Simulation summary

single H trapped at an O vacancy in amorphous In–Si–O with an In:Si cation ratio of 5:1, charge +1, H coordinated by 2 In (1.83 Å, 1.94 Å), nearest-neighbour O of H at 2.67 Å; r2SCAN meta-GGA (remark: a learned potential made the glass; this method's wavenumbers just missed their lab check); highest harmonic vibrational frequency of H 1487 cm^-1; Bader charge on H -0.38 e
one H atom captured in an O vacancy in a-InGaSnO_x (In:Ga:Sn = 4:1:1), +1 charge state, H–Ga and H–In bond lengths 1.71 and 1.96 Å, shortest H···O distance 2.75 Å; r2SCAN meta-GGA (remark: a learned potential made the glass; this method's wavenumbers just missed their lab check); highest harmonic vibrational frequency of H 1553 cm^-1; Bader charge on H -0.50 e
interstitial H in amorphous In-Ti oxide (In:Ti = 5:1), charge -1, with H bonded to In at 1.83 Å, In at 2.06 Å, and 2.40 Å from the nearest O; r2SCAN meta-GGA (remark: a learned potential made the glass; this method's wavenumbers just missed their lab check); highest harmonic vibrational frequency of H 1483 cm^-1; Bader charge on H -0.43 e
single H trapped at an O vacancy in amorphous In–Sc–O with an In:Sc cation ratio of 5:1, charge -1, with H bonded to In at 1.77 Å, Sc at 2.01 Å, In at 2.03 Å, and 2.00 Å from the nearest O; r2SCAN meta-GGA (remark: a learned potential made the glass; this method's wavenumbers just missed their lab check); highest harmonic vibrational frequency of H 1725 cm^-1; Bader charge on H -0.46 e
hydrogen interstitial (H_i) in a-In-W-Zn-O with In:W:Zn = 3:1:2, -1 charge state, H–Zn and H–In bond lengths 1.72 and 1.76 Å, shortest H···O distance 2.37 Å; r2SCAN meta-GGA (remark: a learned potential made the glass; this method's wavenumbers just missed their lab check); highest harmonic vibrational frequency of H 1897 cm^-1; Bader charge on H -0.42 e
interstitial H in amorphous In-Sn oxide (In:Sn = 5:1), charge -1, with H bonded to In at 1.92 Å, In at 1.96 Å, and 2.26 Å from the nearest O; r2SCAN meta-GGA (remark: a learned potential made the glass; this method's wavenumbers just missed their lab check); highest harmonic vibrational frequency of H 1240 cm^-1; Bader charge on H -0.42 e